First-principles data

Calculations on a substitutional scandium impurity at the calcium site in CaLaCuSSe2 [Cmcm] (substituted fraction x = 1/6) with r2SCAN meta-GGA yield a ΔE_sub of 1.7 eV.

With vdW-DF3-opt1, we obtain for a substitutional zinc impurity at the aluminum site (3-fold site) in π-phase Mg3FeAl9Si5 (substituted fraction x = 1/18) (remark: doubtful: it includes the strain energy of another functional's geometry) a ΔE_sub of 0.3 eV.